DFT results

- hexagonal Nb2PtGa3(10-10) [P63/mmc], d_slab = 13.4 Å: r2SCAN+rVV10+SOC (remark: doubtful: it includes the strain energy of another functional's geometry) surface energy 2.0 J/m²
- CdSn4Se5 [I4/m], (100) surface, 9.3 Å film: PBEsol surface energy 0.3 J/m²